{"formula": "bare monoclinic-phase ZrO₂ (-111) substrate", "case": "surface Zr atom (bonded to 6 O, and to F of the adsorbate; 0.8 Å below the adsorbate-free surface's top heavy atom; one of 2 alike) beside reacted CF2 (split into CF (on O and Zr) and F (on Zr)), coverage 0.75 per nm²", "xc": "PBEsol ΔSCF on r²SCAN+rVV10 geometries", "remark": "its lab check passed, but had no case like this; its calibration, in a metal, may not carry over; other products may be lower; less sure for a transition metal in a compound", "Zr 3d5/2 binding energy (referenced to the vacuum level of the adsorbate-free surface, calibrated to one measured line) [eV]": 186.44}